Computed values

## Ge(110) covered by AlAs(110)
r²SCAN+rVV10 results
ideal work of separation (W$_{sep}$): 2.11 J/m^2
shortest film–substrate distance: 2.47 Å
interfacial dipole energy: -0.288 eV

## RbF(100)/BaNb$_2$O$_6$(001) interface, coincidence cell 2
r²SCAN+rVV10 with HSE06 band edges results
ΔE$_v$ (RbF relative to BaNb$_2$O$_6$): -1.65 eV
ΔE$_c$ (RbF relative to BaNb$_2$O$_6$): 1.75 eV

## InAs/In$_x$Al$_{1-x}$As (x = 0.5) heterojunction on a (001) InAs$_{0.625}$P$_{0.375}$ substrate
HSE06 + SOC results
ΔE$_c$ (In$_{0.5}$Al$_{0.5}$As relative to InAs): 0.647 eV
ΔE$_v$ (InAs relative to In$_{0.5}$Al$_{0.5}$As): 0.229 eV
theoretical band gap of InAs: 0.312 eV
theoretical band gap of In$_{0.5}$Al$_{0.5}$As: 1.19 eV

## MoSe$_2$(0001)/MgF$_2$(101) interface
r²SCAN+rVV10 with HSE06 band edges results
ΔE$_v$ (MoSe$_2$ relative to MgF$_2$): 5.25 eV
ΔE$_c$ (MoSe$_2$ relative to MgF$_2$): -2.98 eV

## PbI$_2$(0001) [4H polytype]/TiO$_2$(101) (P4$_2$/mnm) interface
r²SCAN+rVV10 with HSE06 band edges results
ΔE$_v$ (PbI$_2$ relative to TiO$_2$): 0.919 eV
ΔE$_c$ (PbI$_2$ relative to TiO$_2$): -0.257 eV

## KZnF$_3$(100)/Ba$_3$MgNb$_2$O$_9$(01$\bar{1}$1) interface
r²SCAN+rVV10 with HSE06 band edges results
ΔE$_v$ (KZnF$_3$ relative to Ba$_3$MgNb$_2$O$_9$): -1.64 eV
ΔE$_c$ (KZnF$_3$ relative to Ba$_3$MgNb$_2$O$_9$): 0.484 eV

## In0.4375Ga0.5625As/In0.8125Al0.1875P on In0.375Ga0.625As(001)
HSE06 + SOC results
ΔE$_c$ (In$_{0.8125}$Al$_{0.1875}$P relative to In$_{0.4375}$Ga$_{0.5625}$As): 0.514 eV
ΔE$_v$ (In$_{0.4375}$Ga$_{0.5625}$As relative to In$_{0.8125}$Al$_{0.1875}$P): 0.574 eV
theoretical band gap of In$_{0.4375}$Ga$_{0.5625}$As: 0.723 eV
theoretical band gap of In$_{0.8125}$Al$_{0.1875}$P: 1.81 eV

## Po(100) covered by TiN(100)
r²SCAN+rVV10 results
ideal work of separation (W$_{sep}$): 1.17 J/m^2
shortest film–substrate distance: 3.01 Å
work function of TiN minus that of Po: -1.73 eV

## Ba$_3$O$_2$Te (space group #139)
DFT-r2SCAN results
ρ$_{calc}$: 5.45 g/cm3
signed distance to the hull of all other phases (positive above): 30 meV atom⁻¹
E$_{coh}$ per atom: 4.88 eV/atom

## 1L GeS supported on Al(111)
r²SCAN+rVV10 with HSE06 band edges results
remark: this method failed a lab check: a barrier's change between two contacts, against spectra
Schottky barrier height for electrons: 0.890 eV
Schottky barrier height for holes: 1.51 eV

## CuSbS$_2$(001) covered by PbF$_2$(111)
r²SCAN+rVV10 results
ideal work of separation (W$_{sep}$): 0.500 J/m^2
shortest film–substrate distance: 2.01 Å
interfacial dipole energy: -0.256 eV

## Ba$_3$V$_2$O$_8$(01$\bar{1}$5) covered by SrMg$_2$Sb$_2$(10$\bar{1}$1)
r²SCAN+rVV10 results
ideal work of separation (W$_{sep}$): 0.709 J/m^2
shortest film–substrate distance: 1.96 Å
interfacial dipole energy: 0.752 eV